Calculated properties

r2SCAN gives Ba4Rh2In3 (C2/m, No. 12) a stiffness coefficient c46 of -10.7 GPa.
r2SCAN gives Y5Pd4Ag (P4/mmm) a stiffness coefficient c11 of 137 GPa, a stiffness coefficient c12 of 66.7 GPa, a stiffness coefficient c13 of 70.7 GPa, a stiffness coefficient c33 of 127 GPa, a stiffness coefficient c44 of 30.7 GPa and a stiffness coefficient c66 of 31.0 GPa.
r2SCAN+rVV10 predicts that BiTiS3 (Pnma, No. 62) has a stiffness coefficient c44 of 24.4 GPa, a stiffness coefficient c55 of 22.7 GPa and a stiffness coefficient c66 of 44.1 GPa.
r2SCAN gives BaTaS3 (P63/mmc, No. 194) a stiffness coefficient c11 of 88.2 GPa, a stiffness coefficient c12 of 35.1 GPa, a stiffness coefficient c13 of 22.0 GPa, a stiffness coefficient c33 of 166 GPa and a stiffness coefficient c44 of 0.1 GPa.
r2SCAN gives Ti3VS6 (P-31c, No. 163) a stiffness coefficient c11 of 167 GPa, a stiffness coefficient c12 of 36.0 GPa, a stiffness coefficient c13 of 40.2 GPa, a stiffness coefficient c33 of 121 GPa, a stiffness coefficient c44 of 60.5 GPa and a stiffness coefficient c15 of 2.7 GPa.
r2SCAN predicts that MgIn19 (P4/mmm, No. 123) has a stiffness coefficient c11 of 42.5 GPa, a stiffness coefficient c12 of 40.4 GPa, a stiffness coefficient c13 of 44.9 GPa, a stiffness coefficient c33 of 37.8 GPa, a stiffness coefficient c44 of 4.9 GPa and a stiffness coefficient c66 of 7.8 GPa.
r2SCAN gives ZnMo2O7 (P21, No. 4) a stiffness coefficient c11 of 30.0 GPa, a stiffness coefficient c12 of -5.3 GPa, a stiffness coefficient c13 of 0.4 GPa, a stiffness coefficient c22 of 10.9 GPa, a stiffness coefficient c23 of 3.5 GPa and a stiffness coefficient c33 of 39.1 GPa.
r2SCAN predicts that Mg2Ir2B (Immm, No. 71) has a stiffness coefficient c44 of 54.5 GPa, a stiffness coefficient c55 of 11.2 GPa and a stiffness coefficient c66 of 88.9 GPa.